DFT results

A silicon–carbon divacancy in 3C-silicon carbide (F-43m) (3C polytype, charge 0, spin 1, about C3v symmetry, nucleus: C with 4 Si at 1.88 to 1.91 Å, 2.98 Å from the atom with the most spin, mean of 6 alike) was studied in HSE06, where its isotropic ¹³C hyperfine coupling a equals 6.35 MHz, its axial ¹³C hyperfine coupling b (A∥ = a + 2b) equals 1.63 MHz, its net spin on the atom (in its Voronoi cell) equals 0.029 electrons, its net s spin on the atom (in its PAW sphere) equals 0.002 electrons and its net p spin on the atom (in its PAW sphere) equals 0.016 electrons.

Within HSE06, the complex formed by the hydrogen interstitial and a carbon self-interstitial in cubic diamond (carbon) (charge 0, spin 1/2, about Cs symmetry, nucleus: C with 4 C at 1.44 to 1.58 Å, 2.23 Å from the atom with the most spin, mean of 2 alike) is found to have an isotropic ¹³C hyperfine coupling a of 62.4 MHz, an axial ¹³C hyperfine coupling b (A∥ = a + 2b) of 5.92 MHz, a net spin on the atom (in its Voronoi cell) of 0.043 electrons, a net s spin on the atom (in its PAW sphere) of 0.009 electrons and a net p spin on the atom (in its PAW sphere) of 0.027 electrons.